Mn1 S3 Se1 Y2 [R-3m] by r2SCAN => net moment 0.71 μB per atom
yttrium zirconium phosphide Y₂ZrP₃ [I4/mmm], (100) face, 9.7 Å film by vdW-DF3-opt1 => density of states within about 0.2 eV of the Fermi level 0.278 states/eV per atom
magnesium gallium telluride MgGa₂Te₄ [I-42m], (101) face, 21.4 Å film by r2SCAN+rVV10 => electron affinity 4.42 eV
La1 N2 O1 Ta1 [Pbcm], V(Ta)× center, 40-atom cell, from the pure elements by r2SCAN => defect formation energy 13.79 eV
Zn₂TiO₄ (dizinc titanate) [P4₃22], substitutional vanadium on the Ti site, 1 in 4 by r2SCAN+D3(BJ) => net spin moment of the cell 1 μB, largest spin moment on one atom 0.848 μB
Ti₂WAl₉ intermetallic [Fmmm] by LDA => energy of formation -0.36 eV per atom
TiAl3-type Pd₃In, Sn(In) center, 1 in 8 by LDA (remark: doubtful: it includes the strain energy of another functional's geometry) => substitution energy -0.24 eV
ilmenite-type cadmium metastannate, Ru(Sn) center, 1 in 8 by HSE06 (remark: doubtful) => theoretical widest gap near the Fermi level 1.252 eV [experimental value: undoped CdSnO3 (ilmenite, R-3): band gap 3.07 eV]
InTaO₄ (indium orthotantalate) [Cmmm], (100) face, 16.9 Å film by HSE06 => theoretical smallest direct gap 1.984 eV
As1 La1 Pd1 Rh1 Sb1(100) slab [P4/nmm], 17.9 Å film by HSE12 (remark: doubtful: it includes the strain energy of another functional's geometry) => surface energy 1.18 J/m²
rubidium potassium sodium antimonide RbKNaSb [P-3m1], As(Sb) center, 1 in 8 by r2SCAN => substitution energy 0.39 eV
Bi1 Cu1 F2 S1(110) slab [Cmcm], 11.0 Å film by HISS+SOC => theoretical smallest direct gap 3.610 eV
D022 niobium trialuminide [I4/mmm], Cu(Al) center (site 2 of 2), 1 in 27 by SCAN+rVV10 => density of states within about 0.4 eV of the Fermi level 0.253 states/eV per atom
magnesium silver gallium selenide Mg₂AgGaSe₄ [I-42m], (100) face, 6.0 Å film by PBEsol => electron affinity 4.37 eV
Sr2NF, (001) film, about 13 Å thick by r2SCAN => ionization potential 2.49 eV
Ni₃CuAl₂ intermetallic [P4/mmm], (110) face, 8.2 Å film by LDA => work function 4.79 eV